According to SOGGA, Tl2SiSe3 (P-1) has a ΔEf of -0.41 eV per atom. At the GGA-PBEsol level, tetragonal YScCu (I4mm, No. 107) shows a ΔEf of -0.11 eV per atom.